Simulation summary

H diffusion along the Σ19 (116)[1-10] symmetric tilt grain boundary in bcc Mo was studied in RPBE (remark: the same calculation in r2SCAN missed its lab check), where its Em(H_i) along [1-10] equals 0.15 eV and its Em(H_i) along [33-1] equals 1.08 eV.
Within RPBE, H diffusion along the coincidence interface of Al(111) with Ti-terminated TiN(111) (matched at 13:12 surface cells, rotated by 16.1°, TiN strained by -1.7% and -1.7%) (remark: the same calculation in r2SCAN missed its lab check; an idealized interface) is found to have an Em(H_i) along [-101] of 0.39 eV and an Em(H_i) along [1-21] of 0.39 eV.
diffusion of H along the Σ9 (114)[1-10] symmetric tilt grain boundary of fcc Ir was studied in r2SCAN (remark: this method missed its lab check), where its Em(H_i) along [1-10] equals 0.12 eV and its Em(H_i) along [22-1] equals 1.03 eV.
Within PBEsol, volume diffusion of H in BCC W (remark: the same calculation in r2SCAN missed its lab check) is found to have a hopping barrier of interstitial H of 0.21 eV.